Simulation summary

1. amorphous SiO2 with 4.1×10¹⁴ OH/cm², reaction O-H* + MoO2Cl2 → O-MoO2Cl* + HCl at a full inhibitor layer of 1,3-diisopropylimidazol-2-ylidene (bound by IiPr + H* → C9H17N2*; 0.7 per nm²), lateral cell area 1.45 nm², under 10 Pa of gas: transition-state theory on HSE06-D3(BJ)//r2SCAN+rVV10 (remark: not checked against measurements; from a constrained structure, not a true saddle; one patch of a glass that a learned potential made; the slab has a lower form; with estimated vibrations) log10 of the net rate per site in s⁻¹, ignoring competing reactions (250 °C) 3.5, log10 of the net rate per site in s⁻¹, ignoring competing reactions (400 °C) 3.7, log10 of the net rate per site in s⁻¹, ignoring competing reactions (550 °C) 3.1
2. amorphous Si3N4 with 4.3 NH2 and 4.3 NH per nm², reaction [C5H7O2]* + Ti(NMe2)4 → NMe2* + [C5H7O2]Ti(NMe2)3 (Ti(NMe2)4 = tetrakis(dimethylamido)titanium) at a full inhibitor layer of acetylacetone (enol) (bound by Hacac + NH2* → C5H7O2* + NH3; 3.4 per nm²), 1.16 nm² cell, gas at 10 Pa: transition-state theory on optB88-vdW//r2SCAN+rVV10 (remark: not checked against measurements; from a constrained structure, not a true saddle; its edge-sharing tetrahedra may be unusually reactive; one patch of a glass that a learned potential made; the final products' energy is unknown; the slab has a lower form; with estimated vibrations) log10 of the net rate per site in s⁻¹, ignoring competing reactions (150 °C) -57.6, log10 of the net rate per site in s⁻¹, ignoring competing reactions (250 °C) -47.4, log10 of the net rate per site in s⁻¹, ignoring competing reactions (350 °C) -40.4
3. bare Ru(0001), reaction RuCpEt(CO)2 → Ru(C5H5)Et(CO)* + CO* (RuCpEt(CO)2 = dicarbonyl(cyclopentadienyl)(ethyl)ruthenium) at a full inhibitor layer of aniline (bound by aniline → C6H6N* + ½ H2; 1.9 per nm²), 1.57 nm² cell, gas at 10 Pa: transition-state theory on r2SCAN+rVV10 (remark: not checked against measurements; the inhibitors move aside, over an unknown barrier; the product can fall back, so it assumes a further step that takes 1 s; with estimated vibrations) log10 of the net rate per site in s⁻¹, ignoring competing reactions (150 °C) 3.6, log10 of the net rate per site in s⁻¹, ignoring competing reactions (250 °C) 3.2, log10 of the net rate per site in s⁻¹, ignoring competing reactions (350 °C) 2.7